Computed values

crystal; space group; theory; result
CoNiSi4Th2; Amm2; r²SCAN; "shortest Co–Si distance 2.28 Å; shortest Ni–Si distance 2.31 Å; shortest Th–Si distance 3.08 Å"
Ba3TeO6 (barium orthotellurate); R-3; r²SCAN; "shortest Te–O distance 1.94 Å; shortest Ba–O distance 2.57 Å"
MgHgSe2; P3m1; r²SCAN+rVV10; "shortest Hg–Se distance 2.53 Å; shortest Mg–Se distance 2.60 Å"
AgCoF6Sr; P4_2nm; r²SCAN+U; "shortest Co–F distance 1.87 Å; shortest Ag–F distance 2.35 Å; shortest Sr–F distance 2.36 Å"